First-principles data

We ran band alignment (HSE06, as a correction to r²SCAN) on monoclinic Mo2Zn3O9 (101) [P2_1/m, #11] (remark: about 1.2 eV more on a face of like energy) and found that its HSE06 hole injection barrier from cubic SiC is 1.49 eV. When trigonal HfNdSbO6 (11-22) [P312, #149] is calculated with band alignment (HSE06, as a correction to r²SCAN) (remark: about 1.9 eV less on a face of like energy; 4f levels left out), the HSE06 hole injection barrier from cubic SiC is 1.17 eV and the minimum band offset relative to cubic SiC at the most stable surface (HSE06) is 1.17 eV. We ran band alignment (HSE06, as a correction to r²SCAN) on cubic MgSrBaTeO6 (111) [F-43m, #216] (remark: from the mean of two faces 0.5 eV apart; about 2.2 eV more on a face of like energy) and found that its HSE06 hole injection barrier from cubic SiC is -1.47 eV and its minimum band offset relative to cubic SiC at the most stable surface (HSE06) is -1.47 eV. We ran band alignment (HSE06, as a correction to r²SCAN) on γ-tellurium dioxide (011) (remark: about 0.6 eV less on a face of like energy) and found that its HSE06 hole injection barrier from cubic SiC is 0.32 eV and its minimum band offset relative to cubic SiC at the most stable surface (HSE06) is 0.32 eV.